First-principles data

crystal	method	r(C···F) of the scissile bond in the transition structure [Å]	ν_imag of the transition state (magnitude, slab frozen) [cm-1]	net QTAIM charge on the adsorbate in the transition state [e]	ΔE_ZPE‡ for the forward reaction [eV]
the reaction CF2O* → CFO* + F* on Pt(111)	rev-vdW-DF2	1.71	231	-0.61	-0.05